DFT results

At the PBEsol, at the ground state's structure level, YOF (yttrium oxyfluoride) (No. 14) shows an estimated EC − E_5d(Ce³⁺) of 0.64 eV.